Relaxed structures from a DFT study of interstitial H at the Te core of the 30° Shockley partial in ZnTe (F-43m)

They can include metastable forms and reference structures, such as a clean host or a free molecule. Learned potentials proposed many of the starting structures, and made any amorphous part.

The defect in the dipole's cell (HTe288Zn288, charge -3), relaxed in r2SCAN:
577
Lattice="23.1802 -21.2111 1.0321 21.8721 21.2111 -1.1864 0 0 17.2967" pbc="T T T"
Te 11.873 10.125 -0.572
Zn 14.384 10.99 -0.454
Zn 29.392 11.082 -0.527
Te 29.393 13.704 -0.487
Te 16.927 6.586 -0.392
Te 24.456 6.623 -0.357
Zn 19.421 7.469 -0.355
Zn 26.938 7.518 -0.424
Te 19.41 10.125 -0.38
Te 26.912 10.159 -0.434
Zn 21.907 11.016 -0.377
Te 14.416 13.657 -0.434
Zn 16.926 14.534 -0.358
Zn 24.423 14.568 -0.381
Zn 24.54 3.979 -0.275
Te 21.924 13.666 -0.346
Te 24.465 17.211 -0.303
Zn 19.505 18.089 -0.253
Te 22.069 3.081 -0.236
Zn 22.238 0.437 -0.077
Te 19.78 -0.459 -0.044
Zn 14.742 0.342 0.001
Zn 19.908 -3.1 0.108
Zn 27.442 -3.083 0.122
Te 17.44 -3.999 0.18
Te 32.584 -3.873 0.245
Te 15.017 -7.54 0.368
Zn 32.571 -6.553 0.355
Zn 12.483 -3.084 0.367
Zn 10.021 -6.62 0.593
Te 10.004 -4.015 0.648
Zn 35.121 -3.052 0.697
Te 40.172 -4.022 0.76
Zn 5.098 -3.084 0.815
Te 42.84 -0.465 0.912
Te 5.187 -0.436 0.933
Zn 40.377 0.441 0.973
Zn 2.741 0.461 1.035
Te 35.271 -0.405 1.088
Te 40.544 3.089 1.196
Zn 5.52 3.981 1.267
Zn 35.643 4.065 1.385
Te 35.668 6.69 1.423
Te 10.687 2.981 1.54
Zn 8.111 7.477 1.463
Te 33.158 3.251 1.613
Zn 30.665 7.579 1.585
Te 30.652 10.204 1.612
Zn 13.172 3.901 1.736
Te 13.145 6.579 1.669
Te 28.2 6.641 1.731
Te 15.646 10.12 1.725
Zn 25.658 11.041 1.736
Zn 28.159 14.591 1.693
Zn 28.264 3.999 1.812
Te 20.7 6.606 1.818
Zn 15.647 7.452 1.757
Zn 23.189 7.494 1.804
Te 23.166 10.142 1.783
Zn 18.148 10.999 1.779
Te 18.174 13.657 1.808
Te 25.664 13.681 1.77
Zn 20.677 14.548 1.822
Te 18.288 3.069 1.89
Te 25.799 3.091 1.893
Zn 20.77 3.956 1.902
Te 20.731 17.198 1.903
Zn 23.238 18.108 1.873
Te 30.894 -0.44 2.021
Zn 11.177 0.311 1.982
Zn 25.987 0.449 2.041
Te 23.519 -0.451 2.087
Zn 18.502 0.427 2.099
Te 16.057 -0.478 2.167
Te 26.152 -18.098 2.284
Zn 21.169 -17.217 2.32
Te 21.186 -3.983 2.275
Te 28.727 -3.958 2.318
Zn 16.174 -3.111 2.34
Zn 23.668 -3.095 2.254
Te 21.247 -14.569 2.394
Te 28.753 -14.566 2.395
Zn 23.753 -13.68 2.371
Te 23.774 -11.027 2.393
Zn 18.784 -10.157 2.434
Zn 26.28 -10.146 2.407
Te 18.763 -7.521 2.409
Te 26.269 -7.492 2.372
Zn 21.247 -6.626 2.36
Zn 28.774 -6.613 2.418
Zn 31.237 -3.072 2.354
Zn 33.199 0.731 2.363
Zn 16.294 -13.674 2.489
Te 31.3 -11.052 2.492
Te 16.294 -11.044 2.519
Te 33.823 -7.488 2.544
Zn 13.76 -6.652 2.538
Te 13.723 -4.035 2.497
Zn 33.809 -10.169 2.602
Zn 11.283 -10.148 2.682
Te 11.27 -7.528 2.727
Zn 36.346 -6.658 2.753
Te 36.407 -3.998 2.834
Zn 8.815 -3.091 2.857
Zn 38.938 -3.132 2.932
Te 6.31 -3.992 2.955
Te 8.862 -0.466 3.079
Te 39.153 -0.479 3.13
Zn 44.07 0.449 3.097
Zn 6.441 0.492 3.089
Te 1.48 -0.447 3.183
Zn 36.698 0.412 3.202
Te 6.769 3.122 3.436
Zn 39.325 3.987 3.377
Te 36.847 3.078 3.493
Zn 9.366 3.934 3.613
Zn 34.422 7.573 3.602
Te 9.347 6.609 3.652
Zn 31.928 4.173 3.77
Te 31.909 6.772 3.754
Zn 11.874 7.449 3.819
Te 11.877 10.136 3.756
Zn 29.399 11.068 3.795
Te 29.395 13.695 3.838
Te 16.928 6.593 3.939
Zn 26.941 7.521 3.898
Te 19.41 10.127 3.945
Te 26.912 10.16 3.889
Zn 14.386 10.999 3.882
Zn 21.907 11.017 3.948
Te 14.413 13.667 3.896
Zn 24.423 14.569 3.943
Te 14.501 3.051 3.95
Te 29.519 3.106 3.963
Zn 16.99 3.936 4.034
Zn 24.528 3.974 4.044
Te 24.458 6.62 3.966
Zn 19.422 7.472 3.974
Te 21.924 13.666 3.976
Zn 16.924 14.537 3.974
Te 24.465 17.212 4.017
Te 22.054 3.081 4.078
Zn 19.501 18.09 4.08
Te 27.196 -0.447 4.246
Zn 22.253 0.438 4.234
Zn 29.649 0.443 4.187
Te 12.352 -0.493 4.314
Te 19.794 -0.459 4.262
Zn 14.789 0.421 4.313
Zn 24.911 -17.212 4.449
Te 24.938 -3.975 4.437
Zn 19.915 -3.1 4.428
Te 22.394 -18.11 4.472
Te 24.995 -14.557 4.528
Te 22.504 -7.504 4.53
Zn 25 -6.623 4.526
Te 17.454 -4.013 4.488
Zn 27.433 -3.088 4.456
Te 17.517 -14.58 4.637
Zn 20.011 -13.686 4.568
Zn 27.516 -13.681 4.558
Te 20.026 -11.04 4.594
Te 27.54 -11.018 4.574
Zn 22.523 -10.152 4.558
Zn 30.058 -10.145 4.642
Te 30.063 -7.473 4.594
Zn 17.503 -6.643 4.573
Te 32.599 -3.884 4.569
Zn 12.462 -3.103 4.65
Zn 15.042 -10.167 4.691
Te 15.026 -7.545 4.678
Zn 32.574 -6.564 4.68
Te 12.54 -11.014 4.829
Zn 10.027 -6.641 4.915
Te 10.007 -4.028 4.99
Zn 35.152 -3.105 4.994
Zn 33.15 0.731 5.036
Te 40.166 -4.019 5.098
Zn 5.097 -3.081 5.136
Te 5.192 -0.434 5.243
Te 42.825 -0.462 5.255
Zn 40.353 0.439 5.331
Zn 2.746 0.463 5.349
Te 35.447 -0.469 5.374
Zn 10.036 0.327 5.407
Te 40.541 3.089 5.528
Zn 5.51 3.986 5.605
Zn 35.657 4.057 5.663
Te 35.671 6.684 5.737
Te 10.556 2.994 5.789
Zn 8.112 7.496 5.817
Te 33.177 3.23 5.873
Zn 30.66 7.584 5.945
Te 13.11 6.536 6.007
Te 30.649 10.207 5.951
Zn 28.148 14.587 6.015
Zn 13.109 3.833 6.058
Zn 28.253 4.002 6.102
Te 20.698 6.605 6.144
Te 28.194 6.644 6.056
Zn 15.615 7.418 6.091
Zn 23.186 7.492 6.127
Te 15.637 10.098 6.051
Te 23.163 10.139 6.107
Zn 18.137 10.986 6.106
Zn 25.655 11.036 6.06
Te 18.175 13.647 6.131
Te 25.656 13.675 6.093
Zn 20.678 14.544 6.147
Te 18.288 3.07 6.221
Te 25.789 3.091 6.215
Zn 20.766 3.955 6.226
Te 20.74 17.195 6.225
Zn 23.248 18.107 6.199
Te 31.064 -0.381 6.306
Te 16.094 -0.508 6.435
Te 23.489 -0.451 6.427
Zn 18.52 0.427 6.402
Zn 25.953 0.448 6.396
Te 26.147 -18.097 6.601
Zn 21.169 -17.219 6.648
Te 21.175 -3.979 6.606
Te 28.749 -3.941 6.638
Zn 16.168 -3.137 6.635
Zn 23.659 -3.094 6.583
Te 21.249 -14.57 6.72
Te 28.756 -14.561 6.721
Zn 23.755 -13.68 6.696
Te 23.779 -11.026 6.718
Zn 26.287 -10.143 6.733
Te 18.754 -7.51 6.743
Te 26.279 -7.486 6.696
Zn 21.24 -6.622 6.688
Zn 28.786 -6.601 6.74
Zn 31.252 -3.02 6.657
Zn 16.294 -13.67 6.812
Te 16.291 -11.039 6.845
Te 31.299 -11.037 6.82
Zn 18.78 -10.149 6.763
Zn 13.762 -6.659 6.838
Te 13.719 -4.052 6.792
Zn 33.812 -10.164 6.935
Te 33.822 -7.483 6.872
Zn 11.28 -10.145 7.011
Te 11.269 -7.527 7.057
Zn 36.341 -6.646 7.087
Te 36.388 -3.983 7.183
Zn 8.775 -3.047 7.165
Te 6.291 -4.002 7.277
Zn 38.917 -3.117 7.263
Zn 6.483 0.407 7.418
Zn 44.098 0.449 7.415
Te 8.875 -0.494 7.546
Te 39.071 -0.457 7.478
Te 1.506 -0.448 7.508
Zn 36.602 0.498 7.608
Zn 39.321 3.995 7.705
Te 6.727 3.08 7.755
Te 36.821 3.13 7.829
Zn 9.298 3.894 7.939
Zn 34.421 7.552 7.922
Te 9.357 6.591 7.972
Zn 31.931 4.046 8.075
Te 31.928 6.685 8.07
Te 11.876 10.128 8.076
Zn 29.387 11.079 8.121
Te 14.491 2.969 8.218
Zn 11.904 7.432 8.211
Zn 26.934 7.515 8.225
Te 26.908 10.156 8.214
Zn 14.379 10.995 8.204
Te 14.418 13.663 8.213
Te 29.387 13.698 8.16
Te 29.493 3.122 8.278
Te 16.908 6.586 8.273
Te 24.452 6.619 8.291
Zn 19.401 7.463 8.297
Te 19.407 10.121 8.27
Zn 21.903 11.015 8.272
Te 21.924 13.665 8.303
Zn 16.927 14.536 8.292
Zn 24.423 14.57 8.269
Te 24.47 17.212 8.347
Te 12.331 -0.647 8.403
Zn 29.735 0.498 8.431
Te 22.051 3.081 8.402
Zn 16.943 3.926 8.357
Zn 24.526 3.975 8.369
Zn 19.506 18.09 8.397
Te 27.262 -0.439 8.547
Te 19.752 -0.452 8.603
Zn 14.717 0.293 8.551
Zn 22.215 0.437 8.571
Te 22.403 -18.11 8.796
Zn 24.92 -17.214 8.776
Zn 25.005 -6.619 8.848
Te 17.423 -3.986 8.827
Te 24.945 -3.969 8.758
Zn 19.893 -3.094 8.754
Zn 27.442 -3.085 8.773
Te 24.997 -14.559 8.853
Zn 20.012 -13.684 8.892
Zn 27.518 -13.682 8.884
Te 20.029 -11.037 8.917
Te 27.542 -11.018 8.9
Zn 22.526 -10.149 8.881
Te 22.507 -7.501 8.852
Te 30.062 -7.466 8.921
Zn 17.486 -6.621 8.906
Te 32.585 -3.871 8.893
Te 17.516 -14.573 8.962
Zn 15.034 -10.16 9.017
Zn 30.058 -10.137 8.971
Te 15.01 -7.534 9.005
Zn 32.572 -6.551 9.005
Zn 12.473 -3.137 8.999
Te 12.537 -11.031 9.15
Zn 10.014 -6.625 9.242
Te 9.991 -4.028 9.306
Zn 35.122 -3.051 9.345
Te 40.173 -4.02 9.408
Zn 5.103 -3.074 9.47
Te 42.841 -0.464 9.562
Te 5.201 -0.431 9.6
Zn 40.379 0.443 9.622
Te 35.27 -0.403 9.735
Zn 2.755 0.459 9.691
Te 40.548 3.09 9.845
Zn 5.517 3.974 9.929
Zn 35.643 4.067 10.034
Te 10.48 3.013 10.115
Te 35.668 6.692 10.072
Zn 8.111 7.486 10.116
Zn 30.662 7.576 10.233
Te 33.158 3.252 10.261
Te 13.135 6.43 10.307
Te 30.649 10.2 10.259
Zn 28.164 14.605 10.34
Te 28.197 6.638 10.378
Zn 15.534 7.443 10.397
Te 15.644 10.119 10.372
Te 23.167 10.143 10.431
Zn 18.139 10.999 10.427
Zn 25.658 11.044 10.383
Te 25.668 13.685 10.418
Zn 13.109 3.011 10.455
Te 18.279 3.072 10.54
Te 25.792 3.089 10.536
Zn 20.759 3.955 10.546
Zn 28.258 3.996 10.458
Te 20.696 6.607 10.465
Zn 23.184 7.494 10.452
Te 18.175 13.658 10.456
Zn 20.676 14.549 10.47
Zn 23.241 18.108 10.522
Te 20.733 17.2 10.551
Te 23.504 -0.45 10.734
Te 30.895 -0.441 10.67
Zn 11.749 0.376 10.684
Zn 18.447 0.423 10.744
Zn 25.975 0.447 10.688
Te 15.993 -0.453 10.809
H 13.114 1.368 10.763
Te 26.147 -18.099 10.934
Te 21.174 -3.977 10.922
Zn 23.658 -3.094 10.902
Zn 21.174 -17.218 10.969
Te 21.251 -14.57 11.044
Te 28.755 -14.569 11.046
Zn 23.758 -13.683 11.021
Te 23.778 -11.029 11.043
Te 26.271 -7.495 11.021
Zn 21.24 -6.62 11.008
Te 28.728 -3.962 10.968
Zn 16.154 -3.079 10.988
Zn 31.237 -3.072 11.003
Zn 33.199 0.732 11.011
Zn 16.292 -13.667 11.138
Te 31.302 -11.042 11.142
Zn 26.285 -10.151 11.058
Zn 18.779 -10.147 11.084
Te 18.753 -7.509 11.06
Zn 28.777 -6.618 11.07
Te 13.718 -4.05 11.144
Te 16.29 -11.035 11.167
Zn 33.816 -10.166 11.249
Te 33.824 -7.483 11.192
Zn 13.758 -6.66 11.183
Zn 11.281 -10.153 11.33
Te 11.267 -7.535 11.373
Zn 36.347 -6.654 11.401
Te 36.407 -3.995 11.482
Zn 8.828 -3.011 11.519
Te 6.33 -3.98 11.603
Zn 38.938 -3.13 11.58
Te 8.974 -0.405 11.605
Zn 44.073 0.449 11.746
Te 39.152 -0.478 11.777
Te 1.483 -0.448 11.834
Zn 36.697 0.413 11.85
Zn 6.537 0.452 11.755
Zn 39.325 3.989 12.025
Te 6.755 3.111 12.099
Te 36.847 3.079 12.141
Zn 9.342 3.97 12.238
Te 9.353 6.635 12.306
Zn 34.421 7.573 12.251
Zn 31.926 4.173 12.418
Te 31.908 6.772 12.402
Zn 11.912 7.439 12.367
Te 11.88 10.135 12.399
Zn 29.397 11.063 12.442
Zn 26.939 7.519 12.545
Te 26.91 10.158 12.536
Zn 14.382 11.005 12.519
Te 14.414 13.672 12.544
Te 29.389 13.689 12.484
Te 29.516 3.106 12.608
Te 16.927 6.619 12.569
Te 24.457 6.618 12.612
Zn 19.417 7.483 12.619
Te 19.415 10.136 12.592
Zn 21.91 11.023 12.595
Te 21.927 13.67 12.624
Zn 16.925 14.539 12.62
Zn 24.426 14.572 12.59
Te 14.598 3.068 12.724
Te 22.051 3.082 12.722
Zn 17.052 3.976 12.711
Zn 24.525 3.972 12.69
Te 24.47 17.213 12.665
Zn 19.501 18.091 12.727
Zn 29.646 0.443 12.833
Te 19.767 -0.455 12.907
Te 27.193 -0.448 12.89
Zn 22.232 0.438 12.879
Zn 14.799 0.449 13.034
Te 22.398 -18.11 13.124
Zn 24.918 -17.215 13.104
Te 17.434 -3.991 13.142
Te 24.935 -3.975 13.081
Zn 19.902 -3.094 13.077
Zn 27.431 -3.089 13.102
Te 12.395 -0.581 13.112
Te 24.999 -14.56 13.179
Zn 20.011 -13.685 13.214
Zn 27.524 -13.689 13.21
Te 20.025 -11.038 13.239
Te 27.544 -11.024 13.226
Zn 22.522 -10.151 13.204
Te 22.502 -7.503 13.174
Te 30.065 -7.478 13.248
Zn 17.492 -6.625 13.224
Zn 24.999 -6.623 13.172
Te 32.599 -3.885 13.219
Te 17.516 -14.577 13.284
Zn 15.039 -10.159 13.343
Zn 30.063 -10.154 13.298
Te 15.018 -7.536 13.336
Zn 32.575 -6.566 13.328
Zn 12.475 -3.172 13.328
Te 12.539 -11.014 13.478
Zn 10.018 -6.648 13.558
Te 10.001 -4.04 13.632
Zn 35.152 -3.105 13.643
Te 40.167 -4.017 13.746
Zn 33.149 0.73 13.685
Zn 5.103 -3.081 13.778
Te 42.823 -0.462 13.902
Te 5.203 -0.438 13.884
Te 35.446 -0.469 14.022
Zn 9.998 0.3 13.964
Zn 40.352 0.44 13.979
Zn 2.759 0.462 13.994
Te 40.541 3.089 14.175
Zn 5.523 3.974 14.26
Zn 35.656 4.057 14.31
Te 10.586 2.974 14.399
Te 35.671 6.684 14.386
Te 33.176 3.23 14.52
Zn 8.121 7.471 14.471
Te 13.115 6.545 14.63
Zn 30.66 7.585 14.594
Te 30.649 10.208 14.599
Zn 13.123 3.848 14.739
Zn 28.254 4.002 14.75
Te 28.195 6.645 14.704
Zn 15.621 7.423 14.723
Te 15.638 10.103 14.693
Zn 25.658 11.037 14.708
Te 25.659 13.676 14.742
Zn 28.151 14.586 14.662
Te 20.705 6.61 14.787
Zn 23.192 7.496 14.774
Te 23.167 10.142 14.754
Zn 18.138 10.99 14.751
Te 18.175 13.649 14.778
Zn 20.678 14.545 14.794
Zn 23.248 18.107 14.844
Te 18.328 3.07 14.886
Te 25.789 3.092 14.861
Zn 20.797 3.961 14.887
Te 20.74 17.196 14.873
Te 31.063 -0.381 14.952
Zn 25.952 0.449 15.039
Te 23.488 -0.45 15.066
Zn 18.524 0.424 15.069
Te 21.174 -3.98 15.248
Zn 23.657 -3.094 15.227
Te 16.089 -0.488 15.161
Te 26.153 -18.099 15.261
Zn 21.169 -17.219 15.296
Zn 23.755 -13.68 15.343
Te 26.279 -7.486 15.342
Zn 21.239 -6.622 15.333
Te 28.748 -3.941 15.285
Zn 16.171 -3.12 15.308
Zn 31.251 -3.021 15.305
Te 21.249 -14.571 15.366
Te 28.76 -14.571 15.379
Te 23.779 -11.027 15.364
Zn 18.779 -10.148 15.407
Zn 26.286 -10.143 15.379
Te 18.753 -7.51 15.385
Zn 28.786 -6.601 15.388
Zn 16.293 -13.669 15.459
Te 31.302 -11.055 15.482
Te 16.29 -11.038 15.493
Te 33.821 -7.487 15.522
Zn 13.763 -6.659 15.51
Te 13.725 -4.051 15.483
Zn 33.811 -10.17 15.57
Zn 11.28 -10.143 15.66
Te 11.268 -7.525 15.704
Zn 36.341 -6.648 15.734
Te 36.387 -3.985 15.832
Zn 8.78 -3.049 15.799
Te 6.295 -4.003 15.924
Zn 38.916 -3.117 15.911
Te 39.07 -0.458 16.126
Te 1.504 -0.448 16.149
Zn 6.488 0.395 16.055
Zn 44.096 0.449 16.061
Te 8.888 -0.492 16.153
Zn 36.601 0.496 16.257
Te 6.762 3.063 16.42
Zn 39.318 3.993 16.351
Te 36.819 3.129 16.477
Zn 9.366 3.787 16.584
Te 9.361 6.517 16.641
Zn 34.421 7.553 16.571
Zn 31.932 4.047 16.723
Te 31.928 6.686 16.719
Zn 11.862 7.438 16.768
Te 14.494 3.011 16.939
Te 29.494 3.124 16.926
Zn 16.969 3.926 16.997
Zn 29.736 0.499 17.078
Te 12.347 -0.559 17.163
Te 27.263 -0.437 17.192
Te 22.401 -18.11 17.446
Zn 24.916 -17.213 17.424
Te 24.946 -3.968 17.402
Te 24.995 -14.558 17.502
Zn 20.011 -13.685 17.537
Zn 27.514 -13.679 17.528
Te 27.539 -11.016 17.548
Zn 22.525 -10.15 17.526
Te 22.508 -7.502 17.496
Zn 25.005 -6.618 17.493
Te 17.515 -14.575 17.608
Te 20.029 -11.04 17.561
Zn 30.056 -10.138 17.618
Te 30.061 -7.468 17.57
Zn 17.494 -6.633 17.554
Zn 15.036 -10.165 17.669
Te 12.537 -11.03 17.8
